DFT results

rhombohedral Co1 Pd1 Pt2(11$\bar{2}$0) surface (space group R$\bar{3}$m, #166) (4.1 Å film) was studied in DFT (r2SCAN), where its work function Φ equals 4.73 eV.